Calculated properties

DFT-LDA run on WSn3STe7 [Pm] finished: mean density of states in a window of roughly ±0.4 eV centred on E_F = 0.542 states/eV per atom
PET-OMat-S (machine-learned potential) run on KAg2PS4 [I-42m] finished: heat of formation = -0.49 eV per atom